Task: estimate the r²SCAN result for the KVO₃(120) surface (space group Pbcm, #57).
Answer: specific surface energy 0.27 J/m²

Task: estimate the r²SCAN result for the LuFe₄As₂(110) surface (space group P4₂/mnm, #136).
Answer: specific surface energy 1.37 J/m²

Task: estimate the r²SCAN result for the ZrNb₃Cr₂Mn₆(101̄) surface (space group Cm, #8).
Answer: specific surface energy 2.43 J/m²

Q: What does r2SCAN+rVV10 give for the PBrCl₄(221) surface (space group P4/nmm, #129)?
A: The specific surface energy is 0.20 J/m².

Task: estimate the r²SCAN result for the WCo₃(202̄3) surface (space group P6̄m2, #187).
Answer: specific surface energy 2.20 J/m²

Q: What does r²SCAN give for the Mn₄Ir₃Ga(114) surface (space group I4̄m2, #119)?
A: The specific surface energy is 1.78 J/m².

Task: estimate the r²SCAN result for the (101) surface of Fe5Si3 (space group I4/mcm).
Answer: specific surface energy 1.76 J/m²

Q: What does r²SCAN give for the half-Heusler MnNiSb(100) surface (space group F4̄3m, #216)?
A: The specific surface energy is 1.44 J/m².